Calculated properties

r²SCAN on HSE06 geometries gives a Fe atom occupying a Si lattice site (FeSi) in alpha-quartz SiO2 (charge -2, spin 2, about C2 symmetry, nucleus: O with 1 Si at 1.56 Å and 1 Fe at 1.95 Å, 1.95 Å from the atom with the most spin, mean of 2 alike) an oxygen-17 quadrupole coupling constant (QCC) of -2.38 MHz and a Voronoi atomic spin population ρ of 0.073 electrons.
r²SCAN on HSE06 geometries predicts that interstitial Hf (Hf_i) in baddeleyite-type HfO2 (charge +3, spin 1/2, about C1 symmetry, nucleus: O with 4 Hf at 2.02 to 2.23 Å, 2.02 Å from the atom with the most spin) has an oxygen-17 quadrupole coupling constant (QCC) of -2.14 MHz and a Voronoi atomic spin population ρ of 0.030 electrons.
r²SCAN on HSE06 geometries predicts that a vacant Al site (VAl) in α-Al2O3 [R-3c] (charge +2, spin 3/2, about C1 symmetry, nucleus: O with 4 Al at 1.86 to 2.06 Å, 2.29 Å from the atom with the most spin) (remark: a lower, rearranged state exists; the state is in doubt) has an oxygen-17 quadrupole coupling constant (QCC) of 3.36 MHz and a Voronoi atomic spin population ρ of 0.154 electrons.
r²SCAN on HSE06 geometries gives an O interstitial defect (O_i) in beta-Si3N4 (charge +1, spin 1/2, about C1 symmetry, nucleus: O with 1 N at 1.30 Å and 1 Si at 1.66 Å, part of the defect, 1.3 Å from the atom with the most spin) an oxygen-17 quadrupole coupling constant (QCC) of -11.7 MHz and a Voronoi atomic spin population ρ of 0.210 electrons.
r²SCAN on HSE06 geometries gives a vacant La site (VLa) in hexagonal La2O3 (charge 0, spin 1/2, about C1 symmetry, nucleus: O with 4 La at 2.37 to 2.49 Å, 3.76 Å from the atom with the most spin) (remark: a lower, rearranged state exists; the state is in doubt) an oxygen-17 quadrupole coupling constant (QCC) of -0.90 MHz and a Voronoi atomic spin population ρ of 0.020 electrons.
r²SCAN on HSE06 geometries predicts that a vacancy–Al defect pair (VO–AlHf) in ZrHfO4 [Pc] (polar orthorhombic phase, Hf and Zr in alternate (001) planes, charge +2, spin 1/2, on the O site with 2 Hf and 2 Zr at a mean 2.19 Å, about C1 symmetry, nucleus: O with 1 Al at 1.94 Å, 1 Zr at 2.36 Å and 1 Hf at 2.50 Å, with the most spin) has an oxygen-17 quadrupole coupling constant (QCC) of -11.1 MHz and a Voronoi atomic spin population ρ of 0.692 electrons.
r²SCAN on HSE06 geometries gives a Cu atom occupying a Ti lattice site (CuTi) in anatase TiO2 [I4_1/amd] (charge -2, spin 1/2, about C2v symmetry, nucleus: O with 2 Ti at 1.85 to 1.92 Å and 1 Cu at 1.98 Å, 1.98 Å from the atom with the most spin, mean of 2 alike) an oxygen-17 quadrupole coupling constant (QCC) of -1.92 MHz and a Voronoi atomic spin population ρ of 0.048 electrons.
r²SCAN on HSE06 geometries gives a vacancy–F defect pair (VGe–FO) in rutile GeO2 [P4_2/mnm] (charge -2, spin 1/2, about Cs symmetry, nucleus: O with 3 Ge at 1.87 to 1.92 Å, 2.65 Å from the atom with the most spin, mean of 2 alike) an oxygen-17 quadrupole coupling constant (QCC) of 7.32 MHz and a Voronoi atomic spin population ρ of 0.023 electrons.
r²SCAN on HSE06 geometries predicts that B on Si's site next to a vacancy of O in Si2N2O [Cmc21] (charge 0, spin 1/2, about C1 symmetry, nucleus: O with 2 Si at 1.62 Å, 3.71 Å from the atom with the most spin) has an oxygen-17 quadrupole coupling constant (QCC) of -5.08 MHz and a Voronoi atomic spin population ρ of 0.003 electrons.
r²SCAN on HSE06 geometries predicts that a vacancy–Cu defect pair (VO–CuZn) in zincite (ZnO) (charge +2, spin 1/2, about Cs symmetry, nucleus: O with 1 Cu at 1.89 Å and 3 Zn at 1.99 to 2.02 Å, 1.89 Å from the atom with the most spin) has an oxygen-17 quadrupole coupling constant (QCC) of -3.00 MHz and a Voronoi atomic spin population ρ of 0.135 electrons.
DD-PBE0 on HSE06 geometries predicts that a vacant In site (VIn) in c-In2O3 (charge 0, spin 1/2, on the In site with 6 O at a mean 2.19 Å, about C2 symmetry, nucleus: O with 1 O at 1.31 Å and 1 In at 2.47 Å, with the most spin, mean of 2 alike) (remark: the sign means little, as η is near 1) has an oxygen-17 quadrupole coupling constant (QCC) of -14.0 MHz.
DD-PBE0 on HSE06 geometries predicts that a vacancy of O next to interstitial H in monoclinic ZrO2 [P21/c] (charge -2, spin 1/2, on the O site with 4 Zr at a mean 2.21 Å, about C1 symmetry, nucleus: O with 4 Zr at 2.10 to 2.31 Å and 1 H at 2.27 Å, 4.05 Å from the atom with the most spin) (remark: the sign means little, as η is near 1) has an oxygen-17 quadrupole coupling constant (QCC) of -0.79 MHz.